According to MACE-MPA-0 (machine-learned potential), Ti2AlSi2 (space group #71) has a compression modulus of 159 GPa.

At the PET-OMat-S (machine-learned potential) level, CoCuP (space group #216) shows a softest optical mode frequency at q = 0 (negative if unstable) of 216.5 cm^-1.

At the MACE-MPA-0 (machine-learned potential) level, SrTaNiAs2 (space group #119) shows a G_H of 23.75 GPa, an E_Hill of 64.13 GPa, a c11 of 112.8 GPa, a c12 of 58.12 GPa, a c13 of 48.18 GPa and a c33 of 108.4 GPa.

At the DFT (r2SCAN) level, K2Cu2CrTe4 (space group #12) shows a volume of 27.3 Å³/atom.